HSE06 predicts that Pb3SnTe4 (Pm-3m) (remark: doubtful: it includes the strain energy of another functional's geometry) has an energy relative to the composition-weighted average of SnTe and PbTe in their Fm-3m forms of 5.013 meV per atom.